compound  system  functional  remark  result
Cmcm CaTi2O4(001) on Pca21 HfO2(110)  -  r2SCAN+rVV10  this method failed a lab check: work of separation  work per unit area to separate the interface into two free surfaces 1.91 J m-2
I4/mmm Hf3Te2(001) on Pnma Ni3B(011)  -  r2SCAN+rVV10  -  work per unit area to separate the interface into two free surfaces 1.44 J m-2; d_min (film–substrate) 2.42 angstrom; Φ(film) − Φ(substrate) -0.74 eV
Zn(0001)/C-terminated tungsten carbide-type WC(0001) interface  -  r2SCAN+rVV10  -  reversible work per unit area to separate the interface into two free surfaces 2.72 J m-2; adhesion work (no more than twice the surface energy of the metal) 1.15 J m-2; equilibrium wetting angle θ_eq 0 °; metal–substrate distance 1.71 angstrom
P-4m2 AlInAs2(100) [zincblende (110)] on F-43m ZnTe(110)  -  hybrid DFT (HSE06)  not checked against measurements  valence band offset E_v(film) − E_v(substrate) -0.09 eV; conduction band offset E_c(film) − E_c(substrate) -0.72 eV
R3m MoS2(0001) on R-3c InF3(01-12)  -  r2SCAN+rVV10  -  work per unit area to separate the interface into two free surfaces 0.30 J m-2; d_min (film–substrate) 2.89 angstrom; potential step due to the interface dipole -0.25 eV
film of cubic Cs2ZrCl6(100) on tetragonal Sr4P2O(001)  -  r2SCAN+rVV10 with HSE06 band edges  -  valence band offset E_v(film) − E_v(substrate) -3.52 eV; conduction band offset E_c(film) − E_c(substrate) -0.50 eV
orthorhombic Y3Ge4(001)/tetragonal Mg2NF(101)  -  r2SCAN+rVV10  -  d_min (film–substrate) 2.39 angstrom; potential step due to the interface dipole 1.93 eV
P41212 SiO2(100) on Im-3m Fe(110)  -  r2SCAN+rVV10  this method missed its lab check  out-of-plane static permittivity of the film's bulk crystal 4.10; bulk high-frequency dielectric constant of the film material along the film normal 2.25
orthorhombic RuP2(101)/SnSe(010) [Cmcm]  -  r2SCAN+rVV10  -  work per unit area to separate the interface into two free surfaces 1.33 J m-2; d_min (film–substrate) 2.66 angstrom; potential step due to the interface dipole 0.76 eV
interface of AlP0.9375As0.0625 with Ga0.8125Al0.1875P grown on AlP0.9375As0.0625(001)  -  HSE06+SOC  -  conduction band offset E_c(second layer) − E_c(first layer) 0.429 eV; valence band offset E_v(first layer) − E_v(second layer) -0.463 eV; calculated bandgap of the first layer 2.207 eV; calculated bandgap of the second layer 2.172 eV
Co(0001) on Si2N2O(010) (sinoite structure)  -  r2SCAN+rVV10 with HSE06 band edges  -  φ_Bn 3.89 eV
film of trigonal Ge2Sb2Te5(0001) on hexagonal Sr3GaN3(0001)  -  r2SCAN+rVV10 with HSE06 band edges  -  valence band offset E_v(film) − E_v(substrate) 0.37 eV; conduction band offset E_c(film) − E_c(substrate) -0.72 eV
tetragonal SrGa4(101)/monoclinic NbSb2(20-1)  -  r2SCAN+rVV10  -  work per unit area to separate the interface into two free surfaces 1.35 J m-2; d_min (film–substrate) 2.63 angstrom; Φ(film) − Φ(substrate) -0.29 eV
Cd_Al or Cd_Ga at the AlAs/GaAs(001) interface  sheet concentration of 0.78×10¹⁴ atoms/cm²  DFT (r2SCAN)  -  energy to transfer the dopant from the GaAs interior to the interface 0.04 eV; energy to transfer the dopant from the AlAs interior to the interface -0.12 eV
hexagonal Pr(0001)/orthorhombic AuSn4(010)  -  r2SCAN+rVV10  -  work per unit area to separate the interface into two free surfaces 2.14 J m-2; d_min (film–substrate) 2.95 angstrom; Φ(film) − Φ(substrate) -1.10 eV
MgPt/a-HfO2 interface  -  r2SCAN with HSE06 band edges  a learned potential made the glass; doubtful  φ_Bp 4.082 eV
Hf in place of Ni at the interface of NiSi(101) on Si(111)  1.95×10¹⁴ per cm²  DFT (r2SCAN)  another sort of site lies lower; a lone dopant may differ; an idealized interface; this method failed its lab check  energy to transfer the dopant from the NiSi interior to the interface -2.11 eV; n-SBH shift relative to the undoped interface 0.10 eV
interface of InAs with CdSe grown on GaSb(110)  -  HSE06+SOC  this method failed a lab check: barrier for electrons  conduction band offset E_c(second layer) − E_c(first layer) 0.310 eV
interface of Ge with In0.1875Al0.25Ga0.5625As grown on Ge(110)  -  HSE06+SOC  -  valence band offset E_v(first layer) − E_v(second layer) 0.642 eV; calculated bandgap of the first layer 0.716 eV; calculated bandgap of the second layer 1.444 eV
Hf2Au in contact with BP(001)  -  r2SCAN with HSE06 band edges  this method failed its lab check  φ_Bn 0.83 eV; φ_Bp 1.12 eV
P4/nmm LaOBr(001) on monolayer MoSe2  -  r2SCAN+rVV10  this method missed its lab check  out-of-plane high-frequency dielectric constant of the film 4.27
PdCu in contact with Ge(110)  -  DFT (r2SCAN)  -  interfacial energy per unit area (γ_int) -0.47 J m-2
film of cubic FeSi(100) on orthorhombic Ba2In2O5(100)  -  r2SCAN+rVV10 with HSE06 band edges  -  valence band offset E_v(film) − E_v(substrate) -0.19 eV; conduction band offset E_c(film) − E_c(substrate) -0.91 eV
P63/mmc Pt2B(10-10) on I-42d CuGaSe2(103)  -  r2SCAN+rVV10  this method failed a lab check: work of separation  work per unit area to separate the interface into two free surfaces 1.64 J m-2
ScPt3 in contact with InGaP2(001)  -  r2SCAN with HSE06 band edges  this method failed its lab check  φ_Bn 0.42 eV; φ_Bp 1.31 eV
ScAs in contact with AlP(110)  -  r2SCAN with HSE06 band edges  this method failed a lab check: a barrier's change between two contacts on one III–V crystal; this method failed a lab check: a barrier's change between two nitrides or other such compounds on Si or Ge  φ_Bn 0.96 eV; φ_Bp 1.29 eV
film of SiO2(100) [P41212] on rhombohedral KNdTe2(10-14)  -  r2SCAN+rVV10 with HSE06 band edges  4f levels left out  valence band offset E_v(film) − E_v(substrate) -3.43 eV; conduction band offset E_c(film) − E_c(substrate) 2.54 eV
rhombohedral NiS(11-20)/cubic Li3NbO4(110) interface  -  r2SCAN+rVV10 with HSE06 band edges  this method failed a lab check: a barrier's change between two metals on one substrate  φ_Bn 2.25 eV; φ_Bp 3.23 eV
Pm-3m RuAl(110) on P2/c Lu2WO6(001)  -  r2SCAN+rVV10  -  d_min (film–substrate) 1.85 angstrom
Ge covered by a-Ga2O3  -  DFT (r2SCAN)  a learned potential made the glass; this method failed its lab check  insulator density 4.987 g/cm^3; relative permittivity of the insulating film at optical frequencies 3.396
Nb3Zr on amorphous HfSiO4  -  DFT (r2SCAN)  a learned potential made the glass; this method failed a lab check: effective work function on HfO₂  effective work function of the metal on the dielectric 3.967 eV
I4/m Ti5Te4(110) on F-43m BN(110)  -  r2SCAN+rVV10 with HSE06 band edges  this method failed a lab check: a barrier's change between two metals on one substrate  φ_Bn 2.32 eV; φ_Bp 3.47 eV